Simulation summary

Within SCAN+rVV10, trigonal Cr2YO6 [P-31m, no. 162] is found to have a density of states within about 0.4 eV of the Fermi level of 0.417 states/eV per atom, a spin polarisation near the Fermi level of 100 % and a largest spin moment on one atom of 1.792 μB.

A substitutional Pb impurity in hcp Al (1 in 48) was studied in r2SCAN+SOC, where its density of states within about 0.4 eV of the Fermi level equals 0.410 states/eV per atom.

Within HSE06+D3(BJ), a neutral W vacancy (next to 4 S and 2 Se) in TaW3S7Se [Pm] (24-atom cell) is found to have a density of states within about 0.4 eV of the Fermi level of 0.257 states/eV per atom.

A neutral vacant N site (site 5 of 5) in monoclinic Ga6N5Sb [Pm, no. 6] (24-atom cell) was studied in OFR2, where its density of states within about 0.4 eV of the Fermi level equals 0.094 states/eV per atom.

A neutral vacant Ga site in tetragonal Ga2AgSc2 [P4/mbm, no. 127] (30-atom cell) was studied in r2SCAN+D3(BJ), where its density of states within about 0.4 eV of the Fermi level equals 0.607 states/eV per atom.

A neutral vacant vanadium site (6-fold site) in monoclinic GaV5Ge2 [C2/c, no. 15] (32-atom cell) was studied in rev-vdW-DF2, where its density of states within about 0.4 eV of the Fermi level equals 0.873 states/eV per atom.

Within rSCAN, a Se-for-P substitution (site 1 of 2) in monoclinic La5P4S [C2/m, no. 12] (1 in 12) is found to have a density of states within about 0.4 eV of the Fermi level of 0.274 states/eV per atom.

A neutral Ca-on-Cu antisite defect in tetragonal Cu2Mg2Ca [I4/mmm, no. 139] (25-atom cell) was studied in HSE, where its density of states within about 0.4 eV of the Fermi level equals 0.426 states/eV per atom.

The (010) surface of Ca2Cu2Sn [C2/c] (5.6 Å film) was studied in r²SCAN, where its density of states within about 0.4 eV of the Fermi level equals 0.542 states/eV per atom.

Within r2SCAN+D3(BJ)-ATM, trigonal Ti2NbSr3O9 [P-3m1, no. 164] is found to have a density of states within about 0.4 eV of the Fermi level of 0.192 states/eV per atom.

trigonal Nb5Ta3C6Si2 [P3m1, no. 156] was studied in HSE (remark: doubtful), where its density of states within about 0.4 eV of the Fermi level equals 0.306 states/eV per atom.

trigonal Cu7Co7Ru2 [P3m1, no. 156] was studied in r²SCAN, where its density of states within about 0.4 eV of the Fermi level equals 0.635 states/eV per atom, its spin polarisation near the Fermi level equals -36.76 % and its largest spin moment on one atom equals 1.940 μB.

Ti substituting for Zr (next to 3 Ir and 4 P) in Zr2IrP [P-1] (1 in 16) was studied in GGA-PBEsol, where its density of states within about 0.4 eV of the Fermi level equals 0.710 states/eV per atom.

A neutral Au-on-Al antisite in Zr3Pt2AuAl3 [P31m] (54-atom cell) was studied in MGGAC, where its density of states within about 0.4 eV of the Fermi level equals 0.513 states/eV per atom.

A Na-for-Zr substitution in hexagonal ZrHfB4 [P6/mmm, no. 191] (1 in 4) was studied in rev-vdW-DF2, where its density of states within about 0.4 eV of the Fermi level equals 0.144 states/eV per atom.

Within GFN1-xTB (tight binding), N substituting for S (next to 2 Mo and 1 Nb) in NbMo3S3Se5 [Cm] (1 in 6) (remark: doubtful: it relaxed to a cell whose proportions differ from the given one's by over 8%) is found to have a density of states within about 0.4 eV of the Fermi level of 0.447 states/eV per atom.